Simulation summary

| compound | symmetry | case | functional | remark | result |
|---|---|---|---|---|---|
| ScCoBN | No. 129 | (100) face, 8.2 Å slab | vdW-DF3-opt2 | doubtful: it includes the strain energy of another functional's geometry | surface energy 2.68 J m⁻² |
| Y<sub>2</sub>PdCu<sub>3</sub>Ga<sub>4</sub> | No. 21 | silicon on the gallium site (Si<sub>Ga</sub>) (site 3 of 3), 1 of 12 replaced | r²SCAN+D3(BJ)-ATM+SOC | doubtful: it includes the strain energy of another functional's geometry | substitution energy -0.52 eV |
| Th<sub>4</sub>CuAg<sub>3</sub>As<sub>4</sub>O<sub>4</sub> | No. 121 | - | DFT-PBEsol | - | density of states within about 0.4 eV of the Fermi energy 0.042 states/eV per atom; ThCuAsO–ThAgAsO mixing energy (P4/nmm endmembers as reference) 12.82 meV/atom |
| ordered Zr<sub>0.5</sub>Ti<sub>0.5</sub>Pd<sub>7</sub> | No. 123 | neutral palladium vacancy (V<sub>Pd</sub>) (site 1 of 5), 32-atom supercell, referenced to the pure elements | DFT-PBEsol | - | formation energy E<sub>f</sub> 1.55 eV |
| Na<sub>2</sub>NbVS<sub>4</sub> | No. 187 | titanium on the vanadium site (Ti<sub>V</sub>), 1 of 4 replaced | B1WC | doubtful | total magnetic moment per cell 0.500 Bohr magnetons; highest spin moment of any atom 0.318 Bohr magnetons |
| rock salt CaTe | No. 225 | - | PET-MAD-S 1.6 (machine-learned potential) | - | longitudinal acoustic velocity (polycrystalline average) 4.208 km s⁻¹; transverse sound velocity v<sub>t</sub> of the polycrystalline aggregate 2.490 km s⁻¹; Θ<sub>D</sub> (elastic) 257.1 K |
| LuCrO4 | I41/amd | - | DFT-r2SCAN | - | density of states within about 0.4 eV of the Fermi energy 0.336 states/eV per atom; spin polarization near E<sub>F</sub> 99.87 %; highest spin moment of any atom 0.877 Bohr magnetons |
| ordered Zr<sub>0.8</sub>Ti<sub>0.2</sub>N | No. 87 | (110) face, 10.0 Å slab | DFT-PBEsol | - | surface energy 2.40 J m⁻² |
| SnSi4C5 | P3m1 | Sb substituting for Si (site 1 of 4), 1 in 16 | DFT (LDA) | - | computed largest energy gap near the Fermi level 0.706 eV; computed E<sub>gap</sub> (HOMO-LUMO) 0.000 eV |
| hexagonal perovskite Ba<sub>5</sub>Nb<sub>4</sub>O<sub>15</sub> | - | palladium on the niobium site (Pd<sub>Nb</sub>) (3-fold site), 1 of 4 replaced | DFT (LDA) | - | total magnetic moment per cell 1 Bohr magnetons; highest spin moment of any atom 0.248 Bohr magnetons |
| Sc<sub>3</sub>Zr<sub>5</sub>N<sub>8</sub> | No. 166 | oxygen on the nitrogen site (O<sub>N</sub>) (next to 3 Sc and 3 Zr), 1 of 16 replaced | DFT-r2SCAN | - | substitution energy -1.78 eV |
| In<sub>4</sub>Ga<sub>4</sub>P<sub>3</sub>As<sub>5</sub> | No. 156 | neutral interstitial gallium (Ga<sub>i</sub>), supercell size: 48 atoms | DFT-r2SCAN | - | largest host-atom relaxation distance 0.132 Å |
| TaN | No. 189 | (10-10) face, 7.5 Å slab | DFT-PBEsol | - | surface energy 2.97 J m⁻² |
| TlInCuCl<sub>2</sub>Br<sub>2</sub> | No. 63 | - | DFT-r2SCAN | doubtful: it includes the strain energy of another functional's geometry | formation energy -0.85 eV per atom |
| NbMo<sub>2</sub>Se<sub>4</sub>Te<sub>2</sub> | No. 8 | - | r²SCAN+D3(BJ) | - | formation energy -0.64 eV per atom |
| Ag<sub>8</sub>Al<sub>3</sub> | No. 12 | (001) face, 10.1 Å slab | DFT-r2SCAN | - | average nearest-neighbor distance 2.710 Å; film thickness measured between the outermost atomic centers 9.005 Å; shortest interatomic distance 2.661 Å |
| NbW<sub>2</sub> | No. 164 | - | DFT-PBEsol | - | cell volume per atom 16.2 Å³/atom |
| orthorhombic CoSe<sub>2</sub> | No. 58 | aluminum on the cobalt site (Al<sub>Co</sub>), 1 of 8 replaced | DFT-r2SCAN | - | lattice parameter a 4.935 Å; b-axis lattice constant 5.860 Å; c lattice constant 3.621 Å; ⟨d⟩ from the doped site to its 6 NNs 2.501 Å; relative change in volume per atom 2.668 % |
| Rb<sub>4</sub>Hg<sub>2</sub>O | No. 12 | (110) face, 12.4 Å slab | DFT-HSE06 | doubtful: it includes the strain energy of another functional's geometry | surface energy 0.11 J m⁻² |
| Ge4Si3 | Cm | Al substituting for Ge (site 6 of 8), 1 in 24 | DFT-r2SCAN | doubtful | substitution energy 0.33 eV |
| ordered Mg<sub>0.5</sub>Zn<sub>0.5</sub>O | No. 21 | neutral magnesium vacancy (V<sub>Mg</sub>) (site 2 of 2), supercell size: 24 atoms | LAK | - | total magnetic moment per cell 2 Bohr magnetons; highest spin moment of any atom 0.419 Bohr magnetons |
| Sn<sub>2</sub>GeTe<sub>4</sub> | No. 2 | neutral tellurium vacancy (V<sub>Te</sub>) (5-fold site), supercell size: 35 atoms | DFT-r2SCAN | - | density of states within about 0.4 eV of the Fermi energy 0.367 states/eV per atom |
| Mg<sub>2</sub>Pt<sub>5</sub>Cu | No. 139 | neutral copper antisite on the magnesium site (Cu<sub>Mg</sub>), supercell size: 32 atoms | DFT-r2SCAN | - | density of states within about 0.4 eV of the Fermi energy 0.580 states/eV per atom |
| YScGe<sub>2</sub> | No. 26 | neutral scandium antisite on the yttrium site (Sc<sub>Y</sub>), 32-atom supercell, referenced to the pure elements | TM | doubtful: it includes the strain energy of another functional's geometry | formation energy E<sub>f</sub> 0.25 eV |
| Y<sub>3</sub>Cu<sub>4</sub>Si<sub>4</sub> | No. 71 | - | DFT-r2SCAN | - | cell volume per atom 16.7 Å³/atom |
| CaAgGe<sub>2</sub> | No. 62 | - | MACE-MPA-0 (machine-learned potential) | without LO-TO splitting | highest-frequency Γ mode without LO–TO splitting 216 cm⁻¹ |
| ZnSnPAs | No. 24 | lead on the tin site (Pb<sub>Sn</sub>), doped with 25% lead | PBEsol+D3(BJ) | - | computed E<sub>gap</sub> (HOMO-LUMO) 0.015 eV |
| α-MoO<sub>3</sub> | - | manganese on the molybdenum site (Mn<sub>Mo</sub>), doped with 25% manganese | DFT-r2SCAN | - | total magnetic moment per cell 1 Bohr magnetons; highest spin moment of any atom 0.854 Bohr magnetons |
| ZrWMoS<sub>6</sub> | No. 8 | sheet, 2 ML | r²SCAN+D3(BJ) | doubtful | conduction band minimum below the vacuum level 5.93 eV |
| SnZnHg<sub>2</sub>S<sub>4</sub> | No. 111 | - | rev-vdW-DF2 | - | cell volume per atom 26.1 Å³/atom |
| BaMgO<sub>2</sub> | No. 129 | (100) face, 9.8 Å slab | OFR2 | - | conduction band minimum below the vacuum level 1.15 eV |
| Pd<sub>2</sub>Ni | No. 139 | - | DFT-r2SCAN | - | lattice parameter a 2.745 Å; c lattice constant 10.85 Å |